Calculated properties

With G0W0@ωB97X-D3(BJ)//ωB97X-D3(BJ), we obtain for gaseous CF3CH=CHCF3 (name: (E)-1,1,1,4,4,4-hexafluoro-2-butene) (remark: not checked against measurements) a binding energy of occupied level 17 counted down from the HOMO, degenerate levels counted once of 38.6 eV and a binding energy of occupied level 18 counted down from the HOMO, degenerate levels counted once of 41.3 eV.